ordered ReW₀.₅Mo₀.₅Te₄ (Pm) was studied in PBE+D3(BJ), where its mean atomic volume equals 24.4 A^3/atom.
Within MACE-MPA-0 (machine-learned potential), ordered PbSe₀.₅Te₀.₅ (P4/mmm) is found to have a mean atomic volume of 33.0 A^3/atom.
ordered Mg₀.₅Zn₀.₅SnO₃ (R3) was studied in PBEsol, where its mean atomic volume equals 11.4 A^3/atom.
Sc5InN6 (Cmmm) (+1% biaxial strain in the (100) plane) was studied in SevenNet-l3i5 (machine-learned potential), where its mean atomic volume equals 11.9 A^3/atom.